Relaxed structures from a DFT study of a Si vacancy near the interface of SiO2 on 4H-SiC(1-100)

They can include metastable forms and reference structures, such as a clean host or a free molecule. Learned potentials proposed many of the starting structures, and made any amorphous part.

A periodic cell (C160H8O138Si223, charge -3, net moment 1 μB), relaxed in HSE06:
529
Lattice="12.3112 10.0772 0 -12.3112 10.0772 0 -0.1149 0.7693 25.09" pbc="T T T"
Si -4.685 5.165 0.207
Si 4.53 5.282 0.19
C -4.544 7.072 0.21
C 7.766 7.073 0.21
C -7.702 7.195 0.167
C 1.491 7.184 0.248
C 4.61 7.194 0.163
H -9.276 10.03 0.19
H 3.007 10.024 0.158
Si -4.685 15.247 0.205
Si 4.529 15.356 0.192
Si 1.48 5.295 0.331
Si 1.478 15.373 0.333
C 1.49 17.264 0.254
Si -1.563 5.145 0.376
C -1.567 7.037 0.381
Si -1.564 15.225 0.376
C -1.569 17.116 0.382
Si 3.028 2.785 1.137
C -3.158 4.541 1.143
Si -9.254 7.763 1.15
Si -6.142 7.769 1.073
Si 3.059 7.766 1.145
Si 6.168 7.774 1.075
Si 3.03 12.862 1.136
C -3.16 14.618 1.144
C -6.235 14.654 1.06
C 6.075 14.654 1.06
Si -0.017 2.648 1.177
Si -3.127 2.694 1.248
C -0.007 4.535 1.185
C 3.037 4.678 1.191
Si -3.095 7.755 1.216
Si -0.028 7.76 1.2
Si 9.214 7.76 1.22
C -9.267 9.63 1.212
C -0.078 9.638 1.207
C 3.035 9.634 1.183
C -6.141 9.653 1.176
C -3.118 9.652 1.197
C 6.169 9.656 1.166
C 9.193 9.655 1.195
Si -0.015 12.726 1.176
Si -6.213 12.769 1.155
Si -3.126 12.775 1.246
Si 6.099 12.764 1.154
C -0.011 14.614 1.187
C 3.033 14.758 1.192
Si -0.032 17.839 1.205
C -0.074 19.717 1.209
C 1.532 2.087 2.04
Si -7.718 10.28 2.038
Si 4.584 10.279 2.024
C -7.759 12.176 2.01
C 1.53 12.165 2.038
C 4.548 12.181 2.004
C -1.564 2.083 2.082
Si -10.812 10.271 2.062
Si -4.645 10.267 2.108
Si -1.587 10.264 2.112
Si 1.503 10.27 2.055
Si 7.66 10.267 2.116
Si 10.722 10.265 2.118
C -4.677 12.162 2.078
C -1.568 12.157 2.082
C 7.633 12.164 2.075
Si -6.199 5.213 2.893
Si -3.131 5.208 2.936
Si 6.111 5.222 2.89
C -6.161 7.116 2.862
C -0.022 7.102 2.949
C 3.055 7.137 2.921
C 6.151 7.116 2.861
Si -3.133 15.294 2.934
C 3.053 17.216 2.928
Si -0.026 5.201 2.962
Si 3.049 5.253 2.961
C -3.101 7.108 2.959
Si -0.029 15.28 2.966
Si 3.047 15.327 2.963
C -3.104 17.185 2.959
C -0.028 17.179 2.955
Si 1.511 2.706 3.829
C -4.667 4.594 3.807
C -1.578 4.594 3.819
C 1.515 4.596 3.846
C 4.587 4.591 3.805
Si -4.646 7.731 3.826
Si -1.559 7.734 3.846
Si 1.519 7.748 3.834
Si 7.662 7.746 3.837
Si -7.708 7.752 3.794
Si 4.605 7.763 3.802
C -10.813 9.635 3.833
C -7.715 9.642 3.811
C 1.499 9.635 3.824
C 4.583 9.645 3.771
Si -7.74 12.786 3.806
Si -4.66 12.786 3.841
Si -1.568 12.78 3.846
Si 1.52 12.781 3.828
Si 4.583 12.778 3.813
C -4.668 14.668 3.809
C -1.584 14.664 3.822
C 1.511 14.673 3.847
C 4.583 14.679 3.807
Si 1.51 17.824 3.839
Si -1.577 2.702 3.852
C -4.642 9.622 3.855
C -1.576 9.623 3.86
C 7.662 9.624 3.851
C 10.732 9.625 3.86
Si 7.645 12.774 3.852
Si -1.57 17.816 3.859
Si -0.042 0.184 4.74
C -0.029 2.083 4.715
Si -9.265 10.26 4.709
Si -6.187 10.263 4.717
Si -3.107 10.258 4.743
Si -0.027 10.26 4.729
Si 3.061 10.254 4.708
C -9.266 12.155 4.703
C -6.199 12.154 4.694
C -3.111 12.155 4.72
C -0.029 12.158 4.712
C 3.045 12.156 4.699
C 6.108 12.154 4.685
C 9.201 12.165 4.715
Si 6.114 10.246 4.761
Si 9.171 10.275 4.763
Si -4.652 5.213 5.604
Si -1.571 5.234 5.602
Si 1.509 5.228 5.625
Si 4.585 5.228 5.586
C -7.719 7.13 5.572
C -4.643 7.118 5.592
C -1.556 7.127 5.609
C 1.513 7.12 5.61
C 4.59 7.093 5.566
C 7.663 7.112 5.595
Si -4.658 15.314 5.596
Si -1.576 15.301 5.606
Si 1.507 15.302 5.626
Si 4.592 15.304 5.59
C -1.565 17.179 5.616
C 1.509 17.197 5.614
C 6.022 9.582 6.4
C 9.37 9.568 6.434
Si -0.046 2.706 6.493
C -3.082 4.618 6.468
C -0.038 4.599 6.496
C 3.052 4.586 6.497
Si -6.178 7.737 6.475
Si -3.102 7.737 6.492
Si -0.026 7.746 6.502
Si 9.186 7.746 6.513
Si 3.073 7.751 6.478
Si 6.132 7.81 6.478
C -9.261 9.63 6.484
C -6.18 9.629 6.483
C -3.101 9.63 6.506
C -0.039 9.633 6.5
C 3.024 9.634 6.483
Si 6.178 12.742 6.48
Si -9.272 12.78 6.477
Si -6.188 12.784 6.463
Si -3.104 12.785 6.496
Si -0.031 12.781 6.488
Si 3.062 12.772 6.476
Si 9.166 12.771 6.516
C -6.193 14.662 6.465
C -3.109 14.667 6.484
C -0.044 14.668 6.499
C 3.05 14.672 6.493
C 6.104 14.68 6.453
Si -0.041 17.823 6.509
Si 3.057 17.818 6.485
C -0.02 19.71 6.509
Si 4.648 10.238 7.322
C 4.593 12.149 7.316
C -7.723 12.15 7.325
C 7.678 12.286 7.33
C -1.557 2.095 7.397
C 1.498 2.077 7.357
Si -10.805 10.261 7.379
Si -7.721 10.257 7.355
Si -4.641 10.26 7.371
Si -1.562 10.264 7.394
Si 1.51 10.259 7.368
Si 10.735 10.279 7.421
C -4.648 12.152 7.351
C -1.562 12.163 7.394
C 1.497 12.155 7.353
C -6.166 7.114 8.243
C 6.152 7.113 8.241
Si -6.184 15.32 8.23
Si 6.134 15.285 8.225
Si -3.11 5.216 8.254
Si -0.053 5.223 8.28
Si 3.058 5.226 8.279
C -3.098 7.121 8.267
C -0.035 7.118 8.286
C 3.066 7.115 8.267
Si -3.105 15.311 8.266
Si -0.05 15.302 8.282
Si 3.062 15.291 8.279
C -3.098 17.185 8.276
C -0.037 17.192 8.291
C 3.063 17.191 8.269
Si 7.674 12.741 9.05
Si 1.483 2.694 9.123
C -4.652 4.604 9.107
C 1.49 4.585 9.145
Si -7.686 7.724 9.136
Si -4.635 7.739 9.147
Si 1.522 7.743 9.143
Si 4.642 7.742 9.128
Si 7.68 7.806 9.15
C -7.713 9.611 9.12
C -4.628 9.629 9.142
C 4.609 9.612 9.111
Si -7.717 12.783 9.074
Si -4.647 12.787 9.116
Si 1.496 12.768 9.118
Si 4.616 12.759 9.059
C -4.656 14.664 9.096
C 1.491 14.661 9.145
Si 1.512 17.817 9.148
Si -1.574 2.703 9.181
C -1.582 4.604 9.208
C 4.611 4.589 9.163
Si -1.579 7.744 9.177
C -10.805 9.627 9.159
C -1.552 9.635 9.173
C 1.504 9.628 9.152
C 10.768 9.635 9.189
Si -1.557 12.788 9.181
C -1.582 14.675 9.21
C 4.612 14.663 9.161
Si -1.59 17.833 9.18
C 7.718 9.581 9.259
Si 6.197 10.241 9.936
C -9.256 12.119 9.905
C 3.057 12.119 9.898
C 6.12 12.137 9.941
Si -9.25 10.223 10.002
Si 3.086 10.22 9.985
Si -6.18 10.26 9.984
Si -3.092 10.271 10.037
Si 9.18 10.254 10.022
C -6.201 12.14 9.95
C -3.114 12.151 10.013
C 9.2 12.151 10.017
C -0.011 2.096 10.106
Si -0.015 10.266 10.074
C -0.011 12.17 10.1
Si -0.029 20.344 10.085
Si -4.659 5.228 10.83
Si -4.659 15.314 10.84
Si 1.482 5.233 10.906
C -7.642 7.108 10.925
C -4.627 7.137 10.938
C 1.521 7.122 10.925
C 4.671 7.109 10.924
C 7.684 7.102 10.949
Si 1.485 15.308 10.906
C 1.519 17.199 10.929
Si -1.6 5.25 11.008
Si 4.654 5.223 10.967
C -1.599 7.148 10.989
Si -1.597 15.335 11.011
Si 4.657 15.285 10.963
C -1.6 17.224 10.993
Si -9.276 12.773 11.596
Si 3.045 12.767 11.588
C 3.035 4.582 11.732
Si -6.242 12.748 11.697
Si 6.081 12.738 11.673
C 3.036 14.659 11.73
C -3.192 4.562 11.781
Si 3.12 7.695 11.757
Si -6.133 7.801 11.82
Si -0.027 7.756 11.796
Si 6.188 7.812 11.819
C -9.232 9.563 11.788
C 3.077 9.565 11.781
C -6.171 9.676 11.753
C -3.086 9.694 11.832
C 6.129 9.681 11.763
Si -3.099 12.758 11.78
Si 9.207 12.754 11.769
C -6.105 14.612 11.846
C -3.188 14.63 11.777
C 6.21 14.621 11.845
Si -0.035 17.838 11.801
Si 3.112 17.765 11.763
Si -0.016 2.746 11.913
C -0.045 4.646 11.92
Si -3.135 7.817 11.862
C -0.016 9.621 11.877
C 9.247 9.699 11.864
Si -0.007 12.824 11.909
C -0.045 14.72 11.92
Si -3.146 17.904 11.867
C -0.012 19.701 11.89
C 1.617 2.048 12.644
Si -7.718 10.277 12.636
Si 4.599 10.275 12.636
C 1.62 12.125 12.638
C -7.796 12.165 12.579
C -4.706 12.194 12.625
C 4.521 12.169 12.572
C 7.605 12.196 12.625
C -1.573 2.092 12.71
Si -10.739 10.219 12.677
Si 1.579 10.22 12.665
Si -4.66 10.331 12.655
Si 7.652 10.325 12.651
C -1.571 12.159 12.701
Si -1.543 10.29 12.776
Si 10.76 10.294 12.795
O -3.616 4.941 13.137
O -3.61 15.001 13.135
O 3.272 6.921 13.218
O 3.28 16.995 13.22
O -0.075 7.098 13.303
O -0.068 17.174 13.307
Si 2.985 5.332 13.427
Si 2.987 15.403 13.427
O -5.926 7.51 13.457
O 6.383 7.504 13.463
O -3.335 7.571 13.501
Si -5.156 14.517 13.494
Si 7.154 14.51 13.492
O -3.337 17.638 13.512
Si 0.084 5.502 13.597
Si 0.086 15.58 13.598
H -1.642 2.49 13.73
H -1.639 12.552 13.724
O 2.124 2.52 13.929
O 2.125 12.596 13.922
O -4.997 12.906 13.864
O 7.318 12.907 13.868
H -7.673 9.831 14.044
H 4.582 9.852 14.054
Si -8.55 12.857 14.103
Si 3.767 12.852 14.093
O 1.563 5.243 14.182
O -10.568 9.722 14.218
O -4.698 9.73 14.176
O 1.717 9.722 14.209
O 7.611 9.733 14.184
O 1.565 15.32 14.181
O 3.993 4.403 14.316
Si -4.651 8.104 14.315
Si 7.658 8.108 14.316
O 3.994 14.478 14.316
O -1.487 9.838 14.363
O 10.86 9.864 14.39
O -5.678 5.114 14.836
O -0.909 5.095 14.811
O -5.673 15.182 14.843
O -0.91 15.168 14.808
O -8.119 12.17 15.479
O 4.187 12.17 15.476
Si 1.767 9.01 15.646
O 2.795 7.75 15.741
O 2.808 17.828 15.746
Si 1.777 19.087 15.655
O -4.649 7.835 15.916
O 7.663 7.833 15.921
Si -1.118 9.423 15.882
Si -1.108 19.503 15.902
O 0.244 8.539 15.966
O 0.257 18.617 15.98
Si -0.957 4.681 16.367
Si -0.964 14.764 16.365
Si -6.198 15.241 16.357
Si 6.116 15.236 16.353
O -1.267 3.095 16.459
O -7.219 6.415 16.464
O 5.081 6.413 16.455
O -1.281 13.18 16.459
O -2.344 8.688 16.61
O -2.337 18.762 16.617
O -10.004 10.104 16.744
O 2.295 10.103 16.737
Si -8.308 7.532 16.827
Si 3.994 7.533 16.818
O -0.796 10.702 16.801
O 11.525 10.69 16.845
Si -8.103 12.921 16.907
Si 4.202 12.923 16.9
O -6.819 13.871 16.955
O 5.488 13.871 16.954
O 2.967 3.855 17.12
O 0.463 4.926 17.149
O -2.165 5.441 17.107
O -7.666 9.027 17.093
O 4.635 9.028 17.084
O 2.961 13.937 17.115
O 0.455 15.006 17.149
O -2.174 15.524 17.1
O -4.872 5.261 17.229
Si -3.799 8.357 17.226
Si 8.514 8.359 17.224
O -4.882 15.349 17.241
Si -0.601 2.04 17.485
Si -0.608 12.117 17.471
O 0.947 2.425 17.736
Si -8.699 10.155 17.708
Si 3.602 10.156 17.699
O 0.939 12.504 17.724
Si 1.537 14.005 17.846
Si 1.543 3.927 17.852
O -8.105 11.65 17.919
O 4.192 11.652 17.915
Si -3.511 5.53 17.996
O -4.524 9.637 17.968
O 7.79 9.64 17.969
Si -3.514 15.615 17.999
O 3.265 7.116 18.211
O 3.269 17.195 18.218
O -3.636 7.139 18.321
O -3.634 17.221 18.328
O -1.269 2.172 18.942
O -1.272 12.227 18.933
O -3.444 4.371 19.148
O -3.443 14.448 19.144
O -9.1 9.611 19.183
O 3.202 9.61 19.174
O 1.813 4.336 19.39
O 1.808 14.412 19.384
Si 3.342 8.033 19.544
Si -4.298 10.209 19.503
Si 8.014 10.209 19.504
Si -8.968 8.033 19.552
O -2.729 9.802 19.645
O 9.585 9.809 19.647
O -4.431 11.871 19.782
O 7.881 11.872 19.786
O 4.816 7.785 20.143
O -7.495 7.783 20.153
Si -3.767 13.34 20.312
Si 8.544 13.339 20.317
O -0.61 8.188 20.359
O -0.608 18.27 20.362
Si -1.037 2.189 20.543
O 2.085 7.64 20.452
O -5.308 9.325 20.471
O 7.005 9.323 20.471
Si -1.038 12.259 20.533
O 2.084 17.718 20.456
Si -1.641 9.392 20.763
Si -1.64 19.474 20.765
Si 1.208 4.359 20.887
Si 1.204 14.436 20.881
O 0.186 3.116 21.03
O 0.183 13.19 21.018
O -2.418 2.815 21.096
O 0.406 5.765 21.054
Si 0.623 7.373 21.073
Si -6.21 8.08 21.079
Si 6.1 8.078 21.075
O -0.787 10.744 21.054
O 11.527 10.749 21.055
O -2.418 12.887 21.087
O 0.402 15.843 21.05
Si 0.621 17.45 21.075
O -5.387 6.69 21.254
O 6.921 6.686 21.25
O -4.538 14.274 21.43
O 7.769 14.275 21.431
O 2.433 4.159 21.958
O -2.628 8.976 21.961
O 9.685 8.979 21.962
O 2.425 14.24 21.957
Si -4.519 5.659 22.175
Si -4.519 15.737 22.173
O -3.079 6.436 22.347
O -3.08 16.517 22.345
O -6.836 8.363 22.531
O 5.47 8.354 22.526
O 0.639 7.917 22.576
O 0.639 17.99 22.58
Si -2.936 7.891 23.086
O -9.376 8.987 23.14
O 2.936 8.99 23.137
Si -2.938 17.972 23.087
Si 2.741 4.518 23.512
Si 2.734 14.599 23.511
Si -7.839 8.939 23.639
Si 4.474 8.941 23.635
O -4.995 5.477 23.722
Si 1.409 8.803 23.669
O -11.552 10.308 23.7
O 0.754 10.308 23.698
O 4.981 10.499 23.742
O -4.993 15.552 23.721
Si 1.407 18.879 23.672
O 4.091 5.425 23.764
O -7.338 10.499 23.755
O 4.085 15.508 23.764
O 1.456 5.43 23.916
O -4.309 8.234 23.921
O 7.999 8.233 23.92
O -1.823 10.95 23.912
O -4.663 10.979 23.881
O 7.654 10.983 23.876
O 10.493 10.951 23.913
O 1.45 15.512 23.917
H -1.627 5.51 24.051
O -1.664 8.111 24.063
H -1.631 15.581 24.053
O -1.665 18.191 24.064
Si -0.332 1.039 24.592
O 2.857 3.268 24.575
Si -0.335 11.116 24.59
Si -6.136 11.196 24.581
Si 6.179 11.197 24.577
Si -3.243 11.285 24.63
Si 9.071 11.288 24.631
O 2.849 13.35 24.572
O -0.09 2.655 24.783
O -0.1 12.733 24.782
O -6.349 12.803 24.763
O 5.962 12.805 24.757
O -3.233 12.905 24.832
O 9.086 12.908 24.831
